Crystal, System, Method, Remark, Result
"OH/H-terminated Ge(100)-(2×1) (one of each per dimer, all OH on the same side of the dimer row)", "O atom (in HO4Ru; bonded to Ru, and to Ge of the surface) of reacted RuO4 (turned into HO4Ru (with H from the slab, on Ge)), adsorbed at an areal density of 0.78/nm²", r2SCAN+rVV10, other products may be lower, bond length O-Ru 1.94 Å; bond length O-Ge (to the surface) 1.77 Å; height above the adsorbate-free surface's top heavy atom 0.1 Å
bare Ir(111), "O atom (in O3Ru; bonded to Ru) of the adsorbed product of the step RuO4 → RuO3* + O*, coverage 0.98 per nm²", r2SCAN+rVV10, the product may have lower forms, bond length O-Ru 1.67 Å; height above the adsorbate-free surface's top heavy atom 3.5 Å